r2SCAN predicts that NiZn3 (I4/mmm) has a r2SCAN resistivity of a square wire of width 8 nm at 300 K, including any spin-orbit correction of 19.5 μΩ cm, an electron transport relaxation time τtr at 300 K (Drude model, r2SCAN, incl. any SOC correction) of 13.5 fs, a Ziman resistivity ρe-ph at T = 77 K (r²SCAN plus SOC correction, if any) of 1.64 μΩ cm, an unscreened free-carrier plasma energy (r2SCAN meta-GGA, any SOC correction included) of 6.39 eV, a phonon-limited (1/ρ)(dρ/dT) at T = 300 K of 0.352 % per K and a resistivity anisotropy ρ_max/ρ_min (r2SCAN, with any spin-orbit correction) of 1.63.

AMSET without the carriers' screening of phonons (r2SCAN's bands fitted to HSE06's, with spin-orbit coupling) predicts that SrZrSe3 (Pnma) has a hole mobility at 900 K (AMSET) of 8 cm²/(V s), an AMSET power factor S²σ at optimal hole doping at 900 K of 3.6 μW/(cm K²), a S (AMSET, p = 10¹⁹ cm⁻³, T = 900 K) of 328 μV K⁻¹, a maximum p-type thermoelectric figure of merit at 900 K (assumed κL) of 0.26, a μh (AMSET, 900 K, second-best axis) of 10 cm²/(V s) and a polar optical phonon scattering rate of holes in the pure crystal at 900 K of 381.9 per ps.